Computed values

The reaction Ru(chd)(CO)3 → C9H7O3Ru* + H* (by C-H scission; Ru(chd)(CO)3 = tricarbonyl(1,3-cyclohexadiene)ruthenium) at a full inhibitor layer of acetic acid (bound by AcOH → C2H3O2* + ½ H2; 7.6 per nm²), less one molecule per cell, on clean Ru(0001) surface (A = 1.57 nm² per cell) was studied in optB88-vdW//r²SCAN+rVV10 (remark: not checked against measurements; a product has no bond to the surface, and might desorb), where its reaction energy with the products still adsorbed, referenced to the separated reactants equals 0.36 eV.
a regular Al-O bond near the interface of amorphous Al2O3 on β-Ga2O3(-201) (1.7 Å into the amorphous Al2O3 from interface 1, total charge 0, reaction: among the atoms of Al-O + H2, a step that breaks Al-O and forms Al-H) was studied in r²SCAN+rVV10 (remark: one path at one site in one model; a more direct path may be much lower; an end point may not be fully relaxed; not checked against measurements), where its backward barrier equals 0.38 eV.
Within r²SCAN+rVV10, the etch step (*Si)2(*SiH)SiF + HF(g) + H2O(g) → (*Si)(*SiH)SiF2 + *SiH + H2O(g) (HF breaking the Si-Si back bond, with H2O as the proton's relay) on Si(100)-(2×1):H with one H on each dimer atom (surface area of 1.18 nm² per cell) (remark: this method missed its lab check on barriers; a higher saddle may lie on the way; the saddle covers only a later part of the step; the saddle covers only part of the step) is found to have a backward barrier from the adsorbed product state of 1.54 eV.
the 1:1 reaction of gaseous CoH(PF3)4 and AlH(CH3)2 yielding solid CoAl plus 4 PF3 and 2 CH4 in the gas phase was studied in rev-vdW-DF2 (remark: this method missed its lab check, putting depositions too far uphill), where its electronic energy change of the reaction, ΔE equals -0.91 eV, its reaction Gibbs energy at 200 °C with all gaseous species at partial pressures of 1 bar equals -3.58 eV, its reaction Gibbs energy at 300 °C with all gaseous species at partial pressures of 1 bar equals -4.12 eV and its reaction Gibbs energy at 400 °C with all gaseous species at partial pressures of 1 bar equals -4.64 eV.